rhombohedral Zr2AlC (11-20) (space group R-3m), 4.9 Å film by DFT-PBEsol => D(E) averaged from about 0.2 eV below to about 0.2 eV above E_F 0.786 states/eV per atom
YTi2Rh3 (space group P4/mmm), (101) surface, 8.8 Å film by MS-PBEl => D(E) averaged from about 0.2 eV below to about 0.2 eV above E_F 0.749 states/eV per atom
monoclinic Ti4W (001) (space group P2_1/m), 20.7 Å film by r2SCAN+SOC => D(E) averaged from about 0.2 eV below to about 0.2 eV above E_F 1.310 states/eV per atom
tetragonal Sc2ZrIn (100) (space group I-4m2), 6.5 Å film by DFT-r2SCAN => D(E) averaged from about 0.2 eV below to about 0.2 eV above E_F 1.567 states/eV per atom
tetragonal Hf2Pt3 (001) (space group I4/mmm), 7.3 Å film by DFT-r2SCAN (remark: doubtful) => D(E) averaged from about 0.2 eV below to about 0.2 eV above E_F 0.802 states/eV per atom
monoclinic Y3Co2Sn3 (010) (space group C2/m), 4.3 Å film by AM05 => D(E) averaged from about 0.2 eV below to about 0.2 eV above E_F 0.787 states/eV per atom
orthorhombic SrCa2Ir (001) (space group Cmcm), 13.8 Å film by DFT (LDA) => D(E) averaged from about 0.2 eV below to about 0.2 eV above E_F 0.432 states/eV per atom
trigonal Nb4Mo3Ru2 (space group P-3m1) by DFT-PBEsol => D(E) averaged from about 0.2 eV below to about 0.2 eV above E_F 0.655 states/eV per atom
NaCl-type TmAs by DFT-HSE06 => D(E) averaged from about 0.2 eV below to about 0.2 eV above E_F 1.387 states/eV per atom, near-E_F spin polarization -73.69 %, largest atomic spin magnetic moment 1.484 μB
tetragonal La2AuGe (space group P4/mmm) by BLYP => D(E) averaged from about 0.2 eV below to about 0.2 eV above E_F 1.020 states/eV per atom, average electron speed at the Fermi level 3.108 10⁵ m/s
hexagonal ScInAl (11-20) (space group P-6m2), 9.3 Å film by r2SCAN+D3(BJ) (remark: doubtful) => D(E) averaged from about 0.2 eV below to about 0.2 eV above E_F 0.576 states/eV per atom
rhombohedral PtNi2Si4 (space group R-3m) by HSE03 => D(E) averaged from about 0.2 eV below to about 0.2 eV above E_F 0.226 states/eV per atom
rhombohedral Nb3V3Pt2 (10-10) (space group R32), 10.1 Å film by DFT-r2SCAN => D(E) averaged from about 0.2 eV below to about 0.2 eV above E_F 1.207 states/eV per atom
CsCl-type LiTl (110), 21.7 Å film by mBEEF (remark: doubtful) => D(E) averaged from about 0.2 eV below to about 0.2 eV above E_F 0.307 states/eV per atom
orthorhombic LaSc2Ga4 (100) (space group Immm), 10.2 Å film by WC => D(E) averaged from about 0.2 eV below to about 0.2 eV above E_F 0.882 states/eV per atom
tetragonal CaCu9Cd2 (100) (space group P4/mbm), 12.4 Å film by r2SCAN+SOC => D(E) averaged from about 0.2 eV below to about 0.2 eV above E_F 0.298 states/eV per atom
monoclinic Ti4AlSb (110) (space group C2/m), 3.4 Å film by DFT-HSE06 => D(E) averaged from about 0.2 eV below to about 0.2 eV above E_F 0.757 states/eV per atom
rhombohedral Ir4Rh (10-11) (space group R-3m), 4.7 Å film by DFT-PBEsol => D(E) averaged from about 0.2 eV below to about 0.2 eV above E_F 1.480 states/eV per atom
tetragonal NiCu4Al5 (101) (space group P4/mmm), 11.6 Å film by DFT (LDA) => D(E) averaged from about 0.2 eV below to about 0.2 eV above E_F 0.307 states/eV per atom
rhombohedral Ta5Mo2 (0001) (space group R-3m), 13.0 Å film by r2SCAN+SOC => D(E) averaged from about 0.2 eV below to about 0.2 eV above E_F 1.150 states/eV per atom
CaLa4Au5 (space group P4/mmm), (101) surface, 10.8 Å film by DFT-PBEsol => D(E) averaged from about 0.2 eV below to about 0.2 eV above E_F 0.896 states/eV per atom
Pt3Cu, (110)-oriented slab, about 10 Å thick ({100} on the underlying cubic axes), with Ni for the outermost Pt by DFT-r2SCAN => D(E) averaged from about 0.2 eV below to about 0.2 eV above E_F 0.856 states/eV per atom, near-E_F spin polarization -45.93 %, largest atomic spin magnetic moment 1.131 μB
monoclinic V5Al2 (space group C2/m) by DFT-PBEsol => D(E) averaged from about 0.2 eV below to about 0.2 eV above E_F 1.191 states/eV per atom, G_Hill 65.20 GPa, polycrystalline Young's modulus (Hill) 173.0 GPa, Poisson's ratio from the Hill-averaged bulk and shear moduli 0.327, longitudinal wave velocity of the polycrystalline aggregate 6.868 km/s, transverse elastic wave velocity in the polycrystal 3.482 km/s
tetragonal Ca4SnP (space group P4/mmm) by r2SCAN+SOC => D(E) averaged from about 0.2 eV below to about 0.2 eV above E_F 0.390 states/eV per atom